Within GGA-PBE, GeO6Si2 (C2) is found to have a m_e* of 0.53 mₑ.
Within vdW-DF-cx, CsRbFCl (P4mm) is found to have a m_e* of 0.45 mₑ.
Within r2SCAN+rVV10, ordered Si1.5Ge1.5N4 (Cc) (under +5.4% shear between [001] and [010]) is found to have a m_e* of 0.38 mₑ.
CaP2Zn2 (P-3m1) (+0.75% (11-20) biaxial strain) was studied in GGA-PBEsol, where its m_e* equals 0.32 mₑ.
ordered Ge0.0625Si0.9375 (Amm2) (+1.5% (010) biaxial strain) was studied in GFN1-xTB (tight binding), where its m_e* equals 0.37 mₑ.
Within LDA, ordered W0.25Mo0.75Te2 (Pmm2) (+1.6% (010) biaxial strain, out-of-plane dimension fixed) (remark: doubtful) is found to have a m_e* of 0.56 mₑ.
Experiment gives unstrained O3W (P21/c) an electron mass of 0.9 m_e (298 K, approximate value). Within r²SCAN, O3W (Cmcm) ([100] axis strained by -3%, remaining dimensions unchanged) is found to have a m_e* of 0.34 mₑ.
MgO3Zr (Cm) was studied in GGA-PBE (remark: doubtful), where its m_e* equals 1.46 mₑ.
AlGaO3 (R-3) was studied in GGA-PBE, where its m_e* equals 0.31 mₑ.
Within rev-vdW-DF2, h-BN is found to have a m_e* of 0.52 mₑ.
M'-YTaO4 (P2/c) (-0.75% biaxial strain in the (001) plane) was studied in GGA-PBE, where its m_e* equals 1.75 mₑ.
rock-salt CaSe was studied in r²SCAN, where its m_e* equals 0.40 mₑ.
Nb2O10TaV (Pm) was studied in GGA-PBE (remark: doubtful), where its m_e* equals 2.18 mₑ.
Ba3Ti2SnO9 (Cmmm) (+3.38% shear strain between [010] and [100]) was studied in r²SCAN (remark: doubtful), where its m_e* equals 1.50 mₑ.
Ba4O8SnTi (C2/m) was studied in GGA-PBEsol (remark: doubtful), where its m_e* equals 2.14 mₑ.
Within r²SCAN, AlN (P-6m2) is found to have a m_e* of 0.21 mₑ.